According to GGA-PBEsol, Mg on Ga's site next to a vacancy of Ga in β-Ga2O3 (C2/m) (in the lowest form on its migration path) (remark: the pair may not be bound; a rival form or path lies close; not checked against measurements) has a lowest principal value of the force dipole tensor at defect charge q = -4, Fermi level at the top of the valence band (positive when it dilates the crystal) of 0.7 eV, an intermediate principal value of the elastic dipole tensor (positive = expansive) for charge state -4, Fermi level at the VBM of 10.1 eV and an elastic dipole tensor, max. principal value (q = -4, EF at VBM, > 0 for expansion) of 13.9 eV. According to DD-r2SCAN, an oxygen-on-nitrogen substitution neighboring a germanium-on-gallium substitution in wurtzite GaN (in its lowest form at each charge) (remark: the pair may not be bound; not checked against measurements) has a lowest principal value of the force dipole tensor at defect charge q = +2, Fermi level at the top of the valence band (positive when it dilates the crystal) of -2.9 eV, an intermediate principal value of the elastic dipole tensor (positive = expansive) for charge state +2, Fermi level at the VBM of 3.5 eV and an elastic dipole tensor, max. principal value (q = +2, EF at VBM, > 0 for expansion) of 3.5 eV. According to r²SCAN, the helium interstitial in monoclinic ZrO2 (P21/c, monoclinic) (in the lowest form on its migration path) (remark: not checked against measurements) has a P_min (q = 0), lowest principal value of the elastic dipole tensor Pij (P > 0 for expansion) of 1.9 eV, a middle principal value of the elastic dipole tensor Pij at q = 0 (positive = expands the crystal) of 3.3 eV and a P1 in the 0 charge state (elastic dipole principal values ordered P1 ≥ P2 ≥ P3, positive for dilatation of the crystal) of 4.6 eV. According to DD-r2SCAN, the hydrogen interstitial neighboring an yttrium-on-titanium substitution in anatase TiO2 (in its lowest form at each charge) (remark: not checked against measurements) has a P_min (q = 0), lowest principal value of the elastic dipole tensor Pij (P > 0 for expansion) of 18.9 eV, a middle principal value of the elastic dipole tensor Pij at q = 0 (positive = expands the crystal) of 21.7 eV and a P1 in the 0 charge state (elastic dipole principal values ordered P1 ≥ P2 ≥ P3, positive for dilatation of the crystal) of 28.7 eV.